When Ba2In2O5 (Ima2) is calculated with r²SCAN+rVV10, the electron effective mass is 0.29 m_e.
We ran DFT (r2SCAN) on Zr36C (P-3m1) (no spin) and found that its formation energy is -0.04 eV/atom.
When a (100)-oriented surface of Y3CBi (Cmmm) is calculated with DFT (r2SCAN), the surface energy is 0.91 J/m2.
We ran r²SCAN+rVV10 on CoAs2 (P21/c) and found that its electron effective mass is 0.87 m_e.
When CaNi4O8 (R-3m) is calculated with r²SCAN+U, the volume is 11.9 Å³/atom.
We ran DFT (r2SCAN) on a (100)-oriented surface of NiCdIn4 (I4/mcm) (no spin) and found that its work function is 4.06 eV.
We ran hybrid DFT (HSE06) on Sc2TeS2 (Immm) and found that its calculated least direct gap is 2.19 eV, its calculated band gap with spin-orbit coupling is 1.56 eV, its density is 3.72 g/cm³ and its energy above competing phases is 26 meV/atom.
When Nb2TcOs (Fm-3m) is calculated with DFT (r2SCAN), the magnetic moment is 0.00 μB/atom.
We ran r²SCAN+rVV10 on Mn3FeS6 (R-3) and found that its volume is 17.3 Å³/atom.
We ran derived from HSE06, and from the study of doping limits (r²SCAN+rVV10, against HSE06's band edges) on N2O4 (P21/c) and found that its span between the two doping limits is 4.12 eV.
When a (01-12)-oriented surface of YZr2N3 (P-3m1) (slab: large) is calculated with RPBE, the adsorption energy of O by RPBE is -0.786 eV.
When ZrMo2O8 (C2/c) is calculated with r²SCANh, the formation energy is -2.52 eV/atom.
When a Ni-on-Ga substitution (Ni_Ga) in ZnGaAsS (R3m) is calculated with the study of a defect (r²SCAN, against HSE06's band edges), the defect's formation energy in mid-gap, under the growth that favours it is 1.04 eV.
We ran r²SCAN+rVV10 on Bi5Se8 (F-43m) and found that its density is 6.49 g/cm³, its energy above competing phases is 115 meV/atom, its cohesive energy is 2.95 eV/atom and its states at Fermi level is 0.60 per eV per atom.
We ran the study of a defect in HSE06 (with r²SCAN+rVV10's lattice and size correction) on interstitial Li in MgZn2Te3 (Cc) and found that its defect's donor level by HSE06, below the conduction-band bottom is 0.30 eV, its defect's acceptor level by HSE06, above the valence-band top is 2.29 eV and its defect's deepest level by HSE06, from the nearer band edge is 0.30 eV.
When BaIrGa3 (Imma) is calculated with r²SCAN+rVV10, the bulk modulus is 89 GPa.